Computed values

LDA gives RbKNaSb [P63mc] a calculated smallest direct gap of 0.427 eV. PBEsol+DMFT predicts that Zr2VReGe2 [P-4m2] has a largest lasting moment of a d shell in the paramagnet of 0.205 μB, a largest instantaneous moment of a d shell of 1.776 μB and a mass enhancement of the quasiparticles of 1.080. LDA gives Fe2NiZnN [P4/mmm] a magnetic moment of 0.59 μB/atom. PBEsol gives Hf6NO [R-3] a volume of 16.9 Å³/atom.